Calculated properties

formula	space group	functional	largest local moment [μ_B]	saturation magnetization [T]	magnitude of the spin polarisation of the Fermi-level density of states [%]	energetic preference for ferromagnetism over the lowest-lying alternative ordering [meV per magnetic atom]
As3 Mn2 Ni1 Sr2	P6₃/mmc, #194	r2SCAN meta-GGA	3.99	0.00	0.0	-314